First-principles data

Calculations on Fe2Ru9Cu [P4/mmm, no. 123] with PET-OMat-S (machine-learned potential) yield a formation energy of 0.21 eV/atom.